We ran vdW-DF3-opt1 on trigonal Cd5MgS4Te2 in P3m1, #156 and found that its volume is 27 Å³/atom.

We ran HSE06 on orthorhombic intermetallic Pt3Zn in Fmmm, #69 and found that its density of states within about 0.4 eV of the Fermi level is 0.759 states/eV per atom.

We ran MS2 on AgAlS2 in P3m1 (remark: doubtful: it includes the strain energy of another functional's geometry) and found that its energy relative to the I-42d structure is 45.76 meV/atom.

We ran PBEsol on cubic intermetallic HfRuFeAl in F-43m, #216 and found that its volume is 14 Å³/atom.

When monoclinic CsNaCdO2 (cesium sodium cadmium oxide) in C2/m, #12 is calculated with r2SCAN, the calculated smallest direct gap is 1.889 eV.

We ran PET-MAD-S 1.6 (machine-learned potential) on SrYF5 in P-1 and found that its lowest optical phonon at the zone centre (negative if imaginary) is -138.3 cm⁻¹.

When orthorhombic intermetallic Sc2FeRuIn2 in Amm2, #38 (+3.6% uniaxial strain along [100], other dimensions held) is calculated with MACE-MPA-0 (machine-learned potential), the energy relative to the unstrained cell is 13.26 meV/atom and the uniaxial stress, positive in tension is 6.150 GPa.

When tetragonal intermetallic CuAu2Zn in I-4m2, #119 is calculated with HSEsol, the calculated band gap is 0.0 eV.

We ran WC on tetragonal Ga2AlPSb2 in I-4m2, #119 and found that its density of states within about 0.2 eV of the Fermi level is 0.373 states/eV per atom.

We ran HSE06 on rhombohedral ordered Cd0.2Zn0.8O in R3m, #160 and found that its calculated band gap is 1.7 eV.

We ran HSE06 on ZnGa2SiN4 in I-42m (on the lattice of ZnGa2GeN4) and found that its calculated smallest direct gap is 3.583 eV.

When hexagonal KIBr2 in P63/mmc, #194 is calculated with BEEF-vdW (remark: without LO-TO splitting), the highest zone-center phonon frequency is 191 cm-1.

When orthorhombic Ti2TaN3 (titanium tantalum nitride) in Immm, #71 is calculated with HSE06, the volume is 10 Å³/atom.

When Ca2SnGeS4 in P2/m (on the lattice of Ca2SnGeSe4) is calculated with GLLB-SC, the calculated smallest direct gap is 2.445 eV.

When MgCN2 in I-42d is calculated with SCAN, the calculated band gap is 4.5 eV.

When hexagonal intermetallic Y3PdAl5 in P-62m, #189 is calculated with r2SCAN, the phonon-limited resistivity at 300 K is 24 μΩ cm.